{"formula": "acac adlayer on Ni/Si-terminated NiSi(111)", "case": "1.16 nm² cell, acac: acetylacetonate", "xc": "RPBE//rev-vdW-DF2", "remark": "not checked against measurements", "average formation energy per adsorbate at a coverage of 1.7 nm⁻², relative to gas-phase CH4, H2O and H2 [eV]": 5.59, "average formation energy per adsorbate at a coverage of 2.6 nm⁻², relative to gas-phase CH4, H2O and H2 [eV]": 5.63, "average formation energy per adsorbate at a coverage of 4.3 nm⁻², relative to gas-phase CH4, H2O and H2 [eV]": 6.78}
{"formula": "NH* on Ru(0001)", "case": "1.02 nm² cell", "xc": "optB88-vdW//rev-vdW-DF2", "average formation energy per adsorbed species at 13.8 per square nanometre, relative to NH3 and H2 in the gas phase [eV]": -0.08, "average formation energy per adsorbed species at 15.7 per square nanometre, relative to NH3 and H2 in the gas phase [eV]": 0.12}
{"formula": "Si-terminated hexagonal MoSi2(10-11) covered with atomic phosphorus", "case": "1.07 nm² cell", "xc": "RPBE//rev-vdW-DF2", "remark": "not checked against measurements; the surface itself rearranges; at best metastable in rev-vdW-DF2; lies above a mixture of thinner and denser layers in rev-vdW-DF2", "average formation energy per adsorbed species at 15.9 per square nanometre, relative to PH3 and H2 in the gas phase [eV]": 0.09}
{"formula": "C5H4C2H5 adsorbate layer on the rhodium (211) surface", "case": "1.07 nm² cell", "xc": "rev-vdW-DF2", "remark": "not checked against measurements; a forced packing, past saturation", "average formation energy per adsorbed species at 4.7 per square nanometre, relative to CH4 and H2 in the gas phase [eV]": 6.35}
{"formula": "F/C54-TiSi2(111) adlayer system with atomic F on the Si termination", "case": "1.36 nm² cell", "xc": "RPBE//rev-vdW-DF2", "remark": "not checked against measurements; the surface itself rearranges; at best metastable in rev-vdW-DF2; may be far too high, as forms that rebuild the surface were set aside", "adsorbate formation energy averaged over the layer, 19.8 nm⁻², with the chemical potential set by F2(g) [eV]": -3.29}
{"formula": "an adlayer of SiF on Mo(111)", "case": "1.2 nm² cell", "xc": "RPBE//rev-vdW-DF2", "remark": "lies above a mixture of thinner and denser layers in rev-vdW-DF2", "average formation energy per adsorbate at a coverage of 6.7 nm⁻², relative to gas-phase HF, SiH4 and H2 [eV]": -2.26}
{"formula": "layer of adsorbed NH on silicon-terminated CoSi2 (111)", "case": "1.12 nm² cell", "xc": "rev-vdW-DF2", "remark": "not checked against measurements; the surface itself rearranges", "average formation energy per adsorbed species at 3.6 per square nanometre, relative to NH3 and H2 in the gas phase [eV]": -0.10, "average formation energy per adsorbed species at 9.9 per square nanometre, relative to NH3 and H2 in the gas phase [eV]": -0.02, "average formation energy per adsorbed species at 10.8 per square nanometre, relative to NH3 and H2 in the gas phase [eV]": 0.01, "average formation energy per adsorbed species at 11.7 per square nanometre, relative to NH3 and H2 in the gas phase [eV]": 0.03, "average formation energy per adsorbed species at 15.2 per square nanometre, relative to NH3 and H2 in the gas phase [eV]": 0.10}
{"formula": "atomic C adsorbed on Si-terminated RhSi(011) (MnP structure type, axes b < a < c)", "case": "1.58 nm² cell", "xc": "r2SCAN+rVV10//rev-vdW-DF2", "remark": "not checked against measurements; the surface itself rearranges", "average formation energy per adsorbed species at 10.1 per square nanometre, relative to CH4 and H2 in the gas phase [eV]": 3.23}